Rb$_{2}$Na$_{2}$Se$_{3}$S$_{3}$ (Cm)
functional: PBE
mean distance from the Na site to its 8 nearest neighbours: 3.387 Å